- hafnium germanate in I4₁/a, tetragonal, +3% (001) biaxial strain: PBEsol length of lattice vector a 4.988 Å, c lattice constant 10.20 Å, crystallographic density Dx 8.248 g/cm^3, mean distance to the closest neighbouring atom 1.866 Å, minimum first-shell distance around Ge 1.804 Å, longest Ge bond length in the first coordination shell 1.804 Å [experimental value: unstrained HfGeO4 (scheelite, I41/a): a = 4.849 Å (X-ray diffraction)]
- MnFeCo₂ in P2/m, monoclinic, +2.4% (010) biaxial strain: PBEsol length of lattice vector a 2.487 Å, b lattice parameter 3.880 Å, c lattice constant 4.725 Å, crystallographic density Dx 8.434 g/cm^3, mean distance to the closest neighbouring atom 2.398 Å, minimum first-shell distance around Fe 2.392 Å
- Cu2InAlO4 in C2/m: LDA length of lattice vector a 11.41 Å, b lattice parameter 3.023 Å, c lattice constant 5.378 Å, crystallographic density Dx 6.022 g/cm^3, mean distance to the closest neighbouring atom 1.867 Å, interaxial angle β in the conventional cell 98.24 deg
- ordered Mg₀.₇₅Cd₀.₁₂₅Zn₀.₁₂₅Se in Cmmm, orthorhombic, +1% (100) biaxial strain: LDA length of lattice vector a 7.595 Å, b lattice parameter 21.88 Å, c lattice constant 3.847 Å, crystallographic density Dx 4.962 g/cm^3, mean distance to the closest neighbouring atom 2.688 Å, minimum first-shell distance around Zn 2.616 Å
- Au₇In₃Sn₂Bi₃ in P3m1, trigonal: PBE length of lattice vector a 4.621 Å, c lattice constant 20.50 Å, crystallographic density Dx 11.34 g/cm^3, mean distance to the closest neighbouring atom 2.899 Å, minimum first-shell distance around Au 2.797 Å
- ordered In₀.₅Al₁.₅O₃ in Cm, monoclinic, +1% (001) biaxial strain: PBE length of lattice vector a 12.53 Å, b lattice parameter 3.100 Å, c lattice constant 5.833 Å, crystallographic density Dx 4.386 g/cm^3, mean distance to the closest neighbouring atom 1.837 Å, minimum first-shell distance around O 1.756 Å
- tetragonal perovskite lead(II) titanate: PBE length of lattice vector a 3.837 Å, c lattice constant 4.752 Å, crystallographic density Dx 7.193 g/cm^3, mean distance to the closest neighbouring atom 1.990 Å, minimum first-shell distance around Pb 2.487 Å, longest Pb bond length in the first coordination shell 2.487 Å [experimental value: a = 3.902, c = 4.143 Å (tetragonal perovskite), density 7.9 g/cm³ (single crystal)]
- ScNbSn₄ in I422, tetragonal, -0.75% (110) biaxial strain: PBEsol length of lattice vector a 7.004 Å, c lattice constant 5.549 Å, crystallographic density Dx 7.475 g/cm^3, mean distance to the closest neighbouring atom 2.903 Å, minimum first-shell distance around Sn 2.959 Å, longest Sn bond length in the first coordination shell 3.735 Å